Simulation summary

crystal	symmetry	case	functional	remark	result
BaCo₂P₂O₈	R-3, rhombohedral	neutral Co-site vacancy, 52-atom cell	r2SCAN+rVV10	-	net spin magnetic moment per cell 23 μ_B; maximum local spin moment 2.816 μ_B
Mg3PdZn	C2/m	(001) surface, 11.3 Å film	r2SCAN+SOC	-	electronic DOS in a window of about ±0.2 eV centered on the Fermi energy 0.417 states/eV per atom
Zn₃S₂Se	P31m, trigonal	-	HSE06	-	average volume per atom 21.0 Å³/atom
Ni₅Sb₂	P-1, triclinic	Mn-for-Ni substitution (site 3 of 4), 1 in 20	HSE06	-	electronic DOS in a window of about ±0.4 eV centered on the Fermi energy 0.362 states/eV per atom; spin polarization P close to the Fermi level -7.99 %; net spin magnetic moment per cell 9.451 μ_B; maximum local spin moment 4.093 μ_B
SrMg₂Zn₂O₅	C2/m, monoclinic	-	r2SCAN	doubtful	directionally averaged hole effective mass (harmonic mean) 1.090 mₑ
CeSi₂ (cerium disilicide)	I4₁/amd, tetragonal	(110) surface, 5.7 Å film	r2SCAN	-	surface energy γ 1.03 J m-2
BiSbSeTe₂	Cm, monoclinic	2D form, 1 layer	r2SCAN+rVV10	doubtful	VBM depth below vacuum 5.76 eV
SrPdAs	P6₃/mmc, hexagonal	(11-20) surface, 8.5 Å film	PBEsol	-	work function Φ 3.77 eV
WTe2	P-6m2	sheet, 1 layer	rev-vdW-DF2	-	cleavage energy Ecl 0.32 J m-2
CoNi₄	I4/m, tetragonal	(100) surface, 8.2 Å film	r2SCAN	-	work function Φ 4.47 eV
Mn₂Rh₆B	Fm-3m, cubic	(111) surface, 13.4 Å film	r2SCAN+rVV10	doubtful: it includes the strain energy of another functional's geometry	surface energy γ 2.41 J m-2
SrPb₂Te₃	P-3m1, trigonal	(11-20) surface, 11.5 Å film	r2SCAN+rVV10	-	VBM depth below vacuum 4.56 eV